DFT results

Si(100)-(2×1), with one H on each dimer atom, reaction Si-H* + HfI4 → Si-HfI3* + HI (ligand exchange on a hydrogen-ended surface), 1.18 nm² cell / transition-state theory on ωB97M-V//r2SCAN+rVV10 (remark: not checked against measurements) / log10 of the rate constant of crossing the barrier in s⁻¹ (from the adsorbed state, 300 °C): -1.3 / log10 of the rate constant of crossing the barrier in s⁻¹ (from the adsorbed state, 400 °C): 0.9
hydroxylated (101) surface of α-cristobalite SiO2, 4.9 OH nm⁻², all single silanols, reaction O-TaCl4* + BEt3 → O-TaEtCl3* + BEt2Cl (ligand swap with a co-reactant; following O-H* + TaCl5 → O-TaCl4* + HCl; the grafted Ta is bonded to one O and one OH of the surface), 1.63 nm² surface cell / transition-state theory on HSE06-D3(BJ)//r2SCAN+rVV10 (remark: not checked against measurements; a higher saddle may lie on the way) / log10 of the rate constant of crossing the barrier in s⁻¹ (from the adsorbed state, 100 °C): -1.9 / log10 of the rate constant of crossing the barrier in s⁻¹ (from the adsorbed state, 200 °C): 1.2 / log10 of the rate constant of crossing the barrier in s⁻¹ (from the adsorbed state, 300 °C): 3.2 / log10 of the rate constant of crossing the barrier in s⁻¹ (from the adsorbed state, 400 °C): 4.6
otherwise H-covered Si(110), reaction AsH3(g) → AsH2* + H* (dissociative adsorption) at two bonded surface atoms (bare Ge and bare Ge), 1.25 nm² cell / transition-state theory on HSE06-D3(BJ)//r2SCAN+rVV10 (remark: r2SCAN+rVV10 missed its lab check on barriers) / log10 of the rate constant of crossing the barrier in s⁻¹ (from the adsorbed state, 800 °C): 9.7 / log10 of the rate constant of crossing the barrier in s⁻¹ (from the adsorbed state, 1000 °C): 10.1